Computed values

gaseous NiOBr⁺, triplet, rearranged, cation of: bromooxonickel | ωB97X-D3(BJ) | Hirshfeld charge on the Ni atom: 0.75 e | Hirshfeld charge on the O atom: -0.13 e | Hirshfeld charge on the Br atom: 0.38 e | Hirshfeld spin population on the Ni atom: 1.20 | Hirshfeld spin population on the O atom: 0.50 | Hirshfeld spin population on the Br atom: 0.30